monoclinic Ir2MgRu2Sc3Zn4 (Cm)
functional: r2SCAN
mean nearest-neighbour (NN) distance of magnesium for a coordination number of 12: 2.854 Å
mean nearest-neighbour (NN) distance of scandium for a coordination number of 12: 2.858 Å

orthorhombic AuCu4Mg3Zn (Fmm2)
functional: r2SCAN
mean nearest-neighbour (NN) distance of magnesium for a coordination number of 12: 2.787 Å

monoclinic CdIn3Mg2Sc6 (C2/m)
functional: r2SCAN
mean nearest-neighbour (NN) distance of magnesium for a coordination number of 12: 3.165 Å
mean nearest-neighbour (NN) distance of cadmium for a coordination number of 12: 3.163 Å